Calculated properties

PET-OMAD-S (machine-learned potential) gives orthorhombic TiMo2TaSi4 [Pmm2] (under uniaxial strain of +1.5% in the [010] direction) a strain energy per atom of 2.183 meV atom⁻¹ and a uniaxial normal stress (compression negative) of 3.403 GPa.